Within r²SCAN, Ta5VFe4 [P4/mmm] is found to have an average QTAIM atomic volume of Ta of 15.5 Å3, an average QTAIM atomic volume of V of 12.1 Å3 and an average QTAIM atomic volume of Fe of 14.2 Å3.
ordered Sr$_{0.75}$Ca$_{0.25}$Al$_2$ [#156] was studied in r²SCAN, where its reflectance dip wavelength equals 520 nm and its reflectance at the dip minimum equals 55 %.